{"compound": "one As atom in Nb(110) (substitutional site, top surface layer)", "method": "RPBE on rescaled rev-vdW-DF2 geometries", "remark": "the same calculation in rev-vdW-DF2 missed its lab check on pure metals", "substitutional impurity formation energy (μ_As set by gaseous AsH3 minus 3/2 H2, μ_Nb by bulk solid Nb) [eV]": -2.21, "segregation energy relative to the equivalent site 4.6 Å below the surface (negative if this site is favored) [eV]": -0.90}
{"compound": "single Hf dopant replacing a host atom 2.4 Å under the Al(111) surface", "method": "rev-vdW-DF2", "remark": "this method missed its lab check on pure metals", "E_sub (Hf replacing Al, solid Hf and Al as references) [eV]": -0.91, "segregation energy relative to the equivalent site 4.7 Å below the surface (negative if this site is favored) [eV]": 0.23}
{"compound": "single As dopant replacing a host atom 3.6 Å under the Cu(100) surface", "method": "RPBE on rescaled rev-vdW-DF2 geometries", "remark": "the same calculation in rev-vdW-DF2 missed its lab check on pure metals", "substitutional impurity formation energy (μ_As set by gaseous AsH3 minus 3/2 H2, μ_Cu by bulk solid Cu) [eV]": -0.13, "segregation energy relative to the equivalent site 5.4 Å below the surface (negative if this site is favored) [eV]": 0.04}
{"compound": "one tungsten atom incorporated on the platinum sublattice of PtSi at 1.0 Å below the silicon-terminated (011) face", "system": "axes b < a < c", "method": "r²SCAN+rVV10 on rescaled rev-vdW-DF2 geometries", "remark": "the same calculation in rev-vdW-DF2 missed its lab check on pure metals", "E_sub (W replacing Pt, solid W and Pt as references) [eV]": 2.17, "segregation energy relative to the equivalent site 4.0 Å below the surface (negative if this site is favored) [eV]": 0.59}
{"compound": "single B dopant replacing a host atom 4.0 Å under the Rh(110) surface", "system": "B relaxes off the site", "method": "RPBE on rescaled rev-vdW-DF2 geometries", "remark": "the same calculation in rev-vdW-DF2 missed its lab check on pure metals", "substitutional impurity formation energy (μ_B set by gaseous BH3 minus 3/2 H2, μ_Rh by bulk solid Rh) [eV]": 0.02, "segregation energy relative to the equivalent site 5.2 Å below the surface (negative if this site is favored) [eV]": 0.00}
{"compound": "Mg in place of one Si atom 2.5 Å below the Si-terminated tetragonal MoSi2(112) surface", "method": "rev-vdW-DF2", "remark": "this method missed its lab check on pure metals", "E_sub (Mg replacing Si, solid Mg and Si as references) [eV]": 1.36, "segregation energy relative to the equivalent site 4.4 Å below the surface (negative if this site is favored) [eV]": -0.03}
{"compound": "one Zr atom in Ru(0001) (substitutional site, top surface layer)", "method": "RPBE on rescaled rev-vdW-DF2 geometries", "remark": "the same calculation in rev-vdW-DF2 missed its lab check on pure metals", "E_sub (Zr replacing Ru, solid Zr and Ru as references) [eV]": -1.43, "segregation energy relative to the equivalent site 4.2 Å below the surface (negative if this site is favored) [eV]": -1.21}
{"compound": "Ag in place of one Si atom 6.1 Å below the Si-terminated CoSi2(111) surface", "method": "RPBE on rescaled rev-vdW-DF2 geometries", "remark": "the same calculation in rev-vdW-DF2 missed its lab check on pure metals; the thin clean slab is slightly more stable with its upper planes slid", "E_sub (Ag replacing Si, solid Ag and Si as references) [eV]": 2.21}
{"compound": "single Nb-for-Al substitution in the terminating Al plane of RuAl(100)", "method": "RPBE on rescaled rev-vdW-DF2 geometries", "remark": "the same calculation in rev-vdW-DF2 missed its lab check on pure metals; run without spin, though it may be magnetic", "E_sub (Nb replacing Al, solid Nb and Al as references) [eV]": 0.86, "segregation energy relative to the equivalent site 5.8 Å below the surface (negative if this site is favored) [eV]": 1.06}
{"compound": "Ni in place of one Si atom 3.0 Å below the Co/Si-terminated CoSi(100) surface", "method": "r²SCAN+rVV10 on rescaled rev-vdW-DF2 geometries", "remark": "the same calculation in rev-vdW-DF2 missed its lab check on pure metals; the slab may have a lower magnetic state; the clean slab may be magnetic", "energy change on replacing one Si with Ni (solid Si and ferromagnetic solid Ni reservoirs) [eV]": 1.79}
{"compound": "F substituting for one Si atom in the top layer of Si/Ti-terminated Ti5Si3(0001)", "system": "F relaxes off the site", "method": "RPBE on rescaled rev-vdW-DF2 geometries", "remark": "the same calculation in rev-vdW-DF2 missed its lab check on pure metals; metastable, as the impurity lies over 1 eV lower away from the site", "F_Si defect formation energy with chemical potentials fixed by gas-phase HF minus ½ H2 for F and the elemental solid for Si [eV]": 0.35}
{"compound": "substitutional Zn on one Si site 0.6 Å below the Si-terminated C54-TiSi2(111) surface", "system": "axes a < b < c", "method": "BEEF-vdW on rescaled rev-vdW-DF2 geometries", "remark": "the same calculation in rev-vdW-DF2 missed its lab check on pure metals; the clean surface is partly reconstructed", "E_sub (Zn replacing Si, solid Zn and Si as references) [eV]": 0.54, "segregation energy relative to the equivalent site 4.4 Å below the surface (negative if this site is favored) [eV]": -0.41}
{"compound": "substitutional Ge atom in the topmost atomic layer of the stepped Ir(211) surface", "method": "r²SCAN+rVV10 on rescaled rev-vdW-DF2 geometries", "remark": "the same calculation in rev-vdW-DF2 missed its lab check on pure metals", "E_sub (Ge replacing Ir, solid Ge and Ir as references) [eV]": -1.96, "segregation energy relative to the equivalent site 4.6 Å below the surface (negative if this site is favored) [eV]": -2.48}
{"compound": "one P atom replacing one Si atom 0.4 Å under the Si-terminated (10-12) face of TaSi2", "method": "r²SCAN+rVV10 on rescaled rev-vdW-DF2 geometries", "remark": "the same calculation in rev-vdW-DF2 missed its lab check on pure metals", "substitutional impurity formation energy (μ_P set by gaseous PH3 minus 3/2 H2, μ_Si by bulk solid Si) [eV]": -1.02, "segregation energy relative to the equivalent site 4.2 Å below the surface (negative if this site is favored) [eV]": -0.77}
{"compound": "substitutional Mg on the Ta site in amorphous Ru37Ta37N26", "system": "mean over sites", "method": "r²SCAN", "remark": "not checked against measurements; a learned potential made the glass; only 2 sites gave a value", "substitution energy relative to bulk Mg and bulk Ta [eV]": 0.97}
{"compound": "In in place of one Si atom 2.6 Å below the Si-terminated MnP-type RhSi(011) surface", "system": "axes b < a < c", "method": "RPBE on rescaled rev-vdW-DF2 geometries", "remark": "the same calculation in rev-vdW-DF2 missed its lab check on pure metals", "substitutional impurity formation energy (μ_In set by gaseous InH3 minus 3/2 H2, μ_Si by bulk solid Si) [eV]": 0.05, "segregation energy relative to the equivalent site 4.2 Å below the surface (negative if this site is favored) [eV]": -0.38}